DFT results

Calculations on gaseous Cr(C6H6)(CO)2⁺ (quartet, cation of: (benzene)dicarbonylchromium) with B2GP-PLYP-D3(BJ)//ωB97X-D3(BJ) (remark: spin-contaminated) yield a quartet-to-sextet electronic energy change of 0.17 eV.